Calculated properties

When the band of the O-H stretch of weakly hydrogen-bonded OH bonded to Si (the higher in wavenumber of 2 such; one mode per cell) at the reacting site before the step O-HfBr3* + NH3 → O-HfBr2(NH2)* + HBr (earlier: HfBr4 binds at O-H and loses Br as HBr) on α-cristobalite SiO2(101) with 4.9 single silanols per nm² (1.6 nm² cell) is calculated with HSE06-D3(BJ) (remark: such values missed their lab check in r2SCAN+rVV10), the band position (harmonic approximation) is 3861 cm⁻¹.